{"formula": "isolated system of one neutral krypton atom and one neutral strontium atom", "case": "for the lowest-energy unrestricted determinant found", "xc": "scalar-relativistic Hartree-Fock", "remark": "unlike r2SCAN's", "twice the total spin projection (2S_z) at 1.1 Å": 4}
{"formula": "isolated system of one neutral rubidium atom and one neutral lead atom", "case": "for the lowest-energy unrestricted determinant found", "xc": "scalar-relativistic PBE0", "remark": "unlike r2SCAN's", "twice the total spin projection (2S_z) at 0.6 Å": 3}
{"formula": "gaseous AlH2(NCO)", "case": "name: dihydrido(isocyanato)aluminium", "xc": "B2GP-PLYP-D3(BJ)//ωB97X-D3(BJ)", "remark": "not checked against measurements", "IE_v [eV]": 10.95, "first adiabatic ionization energy [eV]": 10.68, "vertical electron affinity [eV]": 0.16, "EA_adiab [eV]": 0.64, "first VDE of the corresponding monoanion [eV]": 1.53}
{"formula": "bare (110) facet of NiAl", "case": "etch step CH3F(g) → CH3 (on 1 Al and 2 Ni) + F (on 1 Al) (CH3F breaking its C-F bond), cell area 0.92 nm²", "xc": "transition-state theory on rev-vdW-DF2//r2SCAN+rVV10", "remark": "not checked against measurements", "log10(rate/s⁻¹) per free site, from the gas at 1 Torr and 25 °C": -3.9, "log10(rate/s⁻¹) per free site, from the gas at 1 Torr and 250 °C": -0.7, "log10(rate/s⁻¹) per free site, from the gas at 1 Torr and 600 °C": 1.3, "log10 k (k in s⁻¹) at 25 °C, starting from the adsorbed state": 3.0, "log10 k (k in s⁻¹) at 250 °C, starting from the adsorbed state": 7.5}
{"formula": "CoSi", "sg": "P2₁3", "case": "Zr_Co", "xc": "DFT (PBEsol)", "remark": "not checked against measurements; may not be converged with the cell's size; it's magnetic in only some functionals", "ΔEf relative to the most stable Zr site (Co-rich limit set by E_f = 0 for a native defect) [eV]": 3.99, "ΔEf relative to the most stable Zr site (Si-rich limit set by E_f = 0 for a native defect) [eV]": 0.00, "ΔEf relative to the most stable Zr site (midpoint chemical potentials) [eV]": 1.95}
{"formula": "YAl3N4", "sg": "Cm", "case": "interstitial Mg, an ordered alloy", "xc": "DD-RSH-CAM", "shortest Mg–N bond length, q = +2 [Å]": 2.10, "shortest Mg–N bond length, q = 0 [Å]": 2.08}
{"formula": "CaCu5-type LaCu₅", "case": "relaxed using the r2SCAN functional", "xc": "PBEsol + Boltzmann transport with a constant mean free path", "remark": "the same calculation in r2SCAN missed its lab check; so anisotropic that a polycrystal's value can lie far from the mean", "nH(295 K) from the magnitude of the mean Hall coefficient [×10²² cm⁻³]": 2.08, "ratio of Hall mobility to mean free path (in nm) at 295 K [cm²/Vs]": 2.97}
{"formula": "fluorinated m-HfO₂(1̄11) with 18.3 F/nm²", "case": "reaction Hf* + 4 F* + 3 NH3(g) → Hf vacancy + HfF(NH2)3(g) + 3 HF(g) at a top Hf atom (originally bonded to already come out onto the surface, 6.3 Å from its site, and has 6 F), 1.31 nm² supercell with the surface rebuilt", "xc": "HSE06-D3(BJ)//r2SCAN+rVV10", "remark": "r2SCAN+rVV10 missed its lab check on which materials etch; the surface has many rebuilt forms, and lower ones may exist; the surface is metastable, as it has a lower form", "overall ΔE per removed atom [eV]": 6.09}
{"formula": "AlN", "sg": "P6₃mc", "case": "recoil event initiated on the aluminum sublattice, wurtzite structure, bonded to 4 N, 192-atom cell at 0 K, kicked along [0.78 0.11 -0.89 -1], 52° from pointing at a bonded neighbour, on a line that passes 1.0 Å from the Al atom 4.2 Å ahead", "xc": "r2SCAN molecular dynamics", "maximum kinetic energy of any atom other than the PKA at a recoil energy of 11.9 eV [eV]": 1.2, "maximum kinetic energy of any atom other than the PKA at a recoil energy of 14.3 eV [eV]": 1.9, "maximum kinetic energy of any atom other than the PKA at a recoil energy of 17.2 eV [eV]": 1.6, "maximum kinetic energy of any atom other than the PKA at a recoil energy of 20.6 eV [eV]": 1.7, "maximum kinetic energy of any atom other than the PKA at a recoil energy of 24.8 eV [eV]": 2.1, "maximum kinetic energy of any atom other than the PKA at a recoil energy of 29.7 eV [eV]": 3.0}
{"formula": "the gas-phase dissociation Si(NiPr2)⁺ → Si⁺ + NiPr2", "xc": "ωB97M-V//ωB97X-D3(BJ)", "remark": "not checked against measurements", "energy change on dissociation at 0 K [eV]": 6.11}
{"formula": "first intermediate in the aqueous cleavage of the Ge-Si bond of GeH(OH)2-SiH3 (a cluster model of SiGe) by F⁻", "case": "3 further explicit waters, etchant at 1 mol/L, associative path; at this point: adduct", "xc": "B3LYP-D4/C-PCM", "Ge–Si distance to the leaving group [Å]": 2.386, "length of the new Ge-F bond [Å]": 2.107, "angle subtended at the central atom by the added group and the leaving group [degrees]": 83}
{"formula": "amorphous InGaZnO_x (In/Ga/Zn molar ratio 2/1/1)", "case": "In atom (bonded to 5 O; 3.02 Å from the defect) at interstitial H (charge +1; as a hydroxyl; nearest metals Ga at 2.5 Å, Zn at 2.6 Å, In at 2.7 Å, Zn at 2.8 Å and In at 3.0 Å)", "xc": "LAK on r2SCAN geometries", "remark": "such values missed their lab check, which had only other elements; a learned potential made the glass; includes a lasting rearrangement of the glass", "C_Q (e²qQ/h) of ¹¹⁵In [MHz]": 199}
{"formula": "BaGa4", "sg": "I4/mmm", "case": "r2SCAN structure", "xc": "DFT (PBEsol)", "average carrier speed at the Fermi level [×10⁵ m/s]": 8.60}
{"formula": "gaseous Ni(C2H4)(CO)", "case": "name: carbonyl(ethylene)nickel", "xc": "ωB97M-V without VV10//ωB97X-D3(BJ)", "remark": "not checked against measurements", "α_iso (static, electronic) [Å^3]": 10.6}
{"formula": "an O vacancy near the interface of monoclinic HfO2(001) on amorphous SiO2", "case": "5.9 Å into the monoclinic HfO2 from interface 1, at a site bonded to 3 Hf, Fermi level at the VBM of monoclinic HfO2, against O2 molecules", "xc": "HISS", "remark": "one site in one model; not checked against measurements", "formation energy, charge state +2 [eV]": -1.85, "formation energy, charge state +1 [eV]": 2.29, "formation energy, charge state 0 [eV]": 6.98, "formation energy, charge state -1 [eV]": 13.17, "formation energy, charge state -2 [eV]": 19.55}
{"formula": "non-crystalline Si₃N₄ with 4.3 surface NH₂ and 4.3 surface NH per square nanometer", "case": "tetrakis(dimethylamido)molybdenum adsorbed on a full inhibitor layer of acetylacetone (enol) (bound by Hacac + NH2* → C5H7O2* + NH3; 3.4 per nm²), less one molecule per cell,, surface cell area 1.16 nm², p = 10 Pa", "xc": "transition-state theory on HSE06-D3(BJ)//r2SCAN+rVV10", "remark": "not checked against measurements; one patch of a glass that a learned potential made; the slab has a lower form; with estimated vibrations", "common logarithm of the fraction of sites occupied by the intact molecule at equilibrium at 250 °C, disregarding reactions": -10.6}
{"formula": "PdSi", "sg": "Pnma", "case": "Cᵢ", "xc": "r2SCAN meta-GGA", "Ω_rel (supercell size: 192 sites) [Å^3]": 12.0, "nearest defect atom–Si distance [Å]": 1.80, "QTAIM charge of the C defect atom [e]": -2.40}
{"formula": "Mo(110) with half a monolayer of O adsorbed at three-fold hollows in a (2×1) pattern", "case": "Cl atom (bonded to 3 Mo of the surface; one of 2 alike) of reacted Si2Cl6 (split into Cl4Si2 (on O) and 2 × Cl (on Mo)), adsorbed at an areal density of 0.89/nm²", "xc": "PBEsol ΔSCF on r2SCAN+rVV10 geometries", "remark": "its lab check passed, but had no case like this; other products may be lower", "Cl 2p3/2 core-level binding energy relative to EF (calibrated against one experimental peak) [eV]": 198.96}
{"formula": "cleavage of the Si(SiH₃)Cl–Cl bond in gas-phase Si(SiH₃)Cl₂", "xc": "CCSD(T)//ωB97X-D3(BJ)", "remark": "not checked against measurements", "bond dissociation energy D_0 [eV]": 3.49}
{"formula": "the gas-phase dissociation Mo(CO)(NH3) → Mo(CO) + NH3", "xc": "B2GP-PLYP-D3(BJ)//ωB97X-D3(BJ)", "remark": "not checked against measurements", "bond dissociation energy D_0 [eV]": 1.16}
{"formula": "one Pd atom on free-standing 1H-MoS₂ single layer with one column of S (upper and lower) substituted by O", "xc": "r2SCAN+rVV10", "remark": "this method missed its lab check", "transition-state energy for penetration relative to the free atom [eV]": 2.68, "energy of the penetration transition state referenced to bulk Pd [eV]": 7.12, "ΔETS for passing through the sheet (ref. adatom on pristine sheet) [eV]": 5.33}
{"formula": "amorphous InGaZnO_x (In/Ga/Zn molar ratio 3/1/2)", "case": "O atom (bonded to 2 In and 2 Zn; 2.72 Å from the defect) at an O vacancy holding one H (charge -1; as H on metal; the missing O was bonded to 4 In; nearest metals In at 1.9 Å, In at 2.0 Å, In at 2.3 Å, In at 2.3 Å and Ga at 3.5 Å)", "xc": "r2SCAN meta-GGA", "remark": "such values missed their lab check; a learned potential made the glass; metals trap two of the electrons, and in HSE06 such forms are almost never as stable as charge +1", "C_Q (e²qQ/h) of ¹⁷O [MHz]": -3.04, "asymmetry ηQ of the quadrupole coupling tensor": 0.09}
{"formula": "non-crystalline InGaZnO₄", "case": "O atom (bonded to 2 In and 2 Zn; 2.99 Å from the defect) at an O vacancy holding one H (charge -1; as H on metal; the missing O was bonded to 2 Ga and 1 Zn; nearest metals In at 2.0 Å, In at 2.1 Å, In at 2.4 Å, Ga at 2.8 Å and Ga at 3.5 Å)", "xc": "LAK on r2SCAN geometries", "remark": "such values missed their lab check; a learned potential made the glass; it may ionize in a larger cell; metals trap two of the electrons, and in HSE06 such forms are almost never as stable as charge +1", "C_Q (e²qQ/h) of ¹⁷O [MHz]": -3.35}
{"formula": "gas-phase oxidative addition Pt(acac)2 + Si2H6 → Pt(SiH3)2(acac)2", "case": "acac: acetylacetonate", "xc": "transition-state theory with Eckart tunneling on ωB97M-V//ωB97X-D3(BJ)", "remark": "this method missed its lab check on rates; may be far slower at low pressure", "log₁₀[k∞(100 °C)/(cm³ molec⁻¹ s⁻¹)]": -28.9, "log₁₀[k∞(200 °C)/(cm³ molec⁻¹ s⁻¹)]": -25.8, "log₁₀[k∞(300 °C)/(cm³ molec⁻¹ s⁻¹)]": -23.7, "log₁₀[k∞(400 °C)/(cm³ molec⁻¹ s⁻¹)]": -22.3}
{"formula": "[Ni(C₇H₆N₂)(H₂O)₅]²⁺(aq)", "case": "octahedral, triplet, ligand bound by 1 ring N, protonated at ring N; ligand, in any protonation state: benzimidazole", "xc": "B3LYP-D4/C-PCM with no outer waters", "highest ν_harm [cm^-1]": 3824}
{"formula": "interstitial H near the interface of SiO2 on the polar faces of 4H-SiC (model 3)", "case": "5.0 Å into the 4H-SiC from interface 1, the Si face, (0001), of 4H-SiC against SiO2, bonded to 1 C + 1 Si at charge +1, bonded to 4 Si at charge -1", "xc": "HSE06 hybrid DFT", "remark": "one site in one model; a metastable level; its depth differs with its charge; this method missed its lab check; includes rebonding", "Franck–Condon level for 0 → -1 above the valence band top of 4H-SiC [eV]": 1.99, "E_rel (q: 0 → -1, after the vertical transition) [eV]": 0.82, "Franck–Condon level for -1 → 0 above the valence band top of 4H-SiC [eV]": 0.53, "E_rel (q: -1 → 0, after the vertical transition) [eV]": 0.63, "configuration coordinate displacement ΔQ for the 0/-1 transition [amu^½ Å]": 3.4}
{"formula": "amorphous InGaZnO_x (In/Ga/Zn molar ratio 1/3/6)", "case": "Zn atom (bonded to 4 O; 2.59 Å from the defect) at interstitial H (charge -1; as a hydroxyl; nearest metals Ga at 2.3 Å, Zn at 2.4 Å, Zn at 2.5 Å, Zn at 2.6 Å and Zn at 2.6 Å)", "xc": "LAK on r2SCAN geometries", "remark": "such values missed their lab check; a learned potential made the glass; metals trap two of the electrons, and in HSE06 such forms are almost never as stable as charge +1; includes a lasting rearrangement of the glass", "zinc-67 quadrupolar coupling C_Q [MHz]": 21.4}
{"formula": "CuAl", "sg": "C2/m", "case": "random distribution of aluminum vacancies, 3.0 defects per 100 lattice sites, i.e. 6% of the Al sublattice, static lattice, directionally averaged", "xc": "LDA + Kubo-Greenwood on PBEsol geometries", "remark": "not checked against measurements", "ρ_res [μΩ-cm]": 22.4, "residual electrical resistivity normalized by defect concentration [μΩ cm per % of sites]": 7.5}
{"formula": "Ag solute atom at the Σ3 (112) symmetric tilt grain boundary about [11̄0] in fcc Cu", "case": "on a Cu site at a distance of 2.5 Å from the grain boundary plane, 1 solute atom per 0.63 nm² of boundary", "xc": "r2SCAN meta-GGA", "remark": "this method missed its lab check", "E_seg vs. substitutional solute in bulk Cu (E_seg < 0: segregation favored) [eV]": -0.09}
{"formula": "the gas-phase reaction HfI(OMe)3 → Hf(OMe)3 + I", "xc": "PBE0-D3(BJ)", "remark": "not checked against measurements", "reaction enthalpy for bond cleavage at 298 K [kJ mol⁻¹]": 368.8, "ΔS(298 K, 1 bar) for the reaction [J/(mol K)]": 171}
{"formula": "amorphous indium-gallium oxide (1:1 In:Ga)", "case": "Ga atom (bonded to 4 O; 2.95 Å from the defect) at an O vacancy holding two H (charge +2; as one H on metal and a hydroxyl; the missing O was bonded to 1 In and 2 Ga; nearest metals Ga at 1.6 Å, In at 2.1 Å, Ga at 2.7 Å, Ga at 3.0 Å and In at 3.2 Å)", "xc": "LAK on r2SCAN geometries", "remark": "such values missed their lab check; a learned potential made the glass", "C_Q(⁷¹Ga) [MHz]": 9.1}
{"formula": "isolated system of one neutral gallium atom and one neutral iodine atom", "case": "collision: head-on, energy: CM frame, electronic state: lowest found", "xc": "scalar-relativistic LDA", "remark": "not checked against measurements", "minimum internuclear distance at a collision energy of 1 eV [Å]": 1.848, "minimum internuclear distance at a collision energy of 3 eV [Å]": 1.777, "minimum internuclear distance at a collision energy of 10 eV [Å]": 1.620, "minimum internuclear distance at a collision energy of 30 eV [Å]": 1.401, "minimum internuclear distance at a collision energy of 100 eV [Å]": 1.125, "minimum internuclear distance at a collision energy of 300 eV [Å]": 0.891}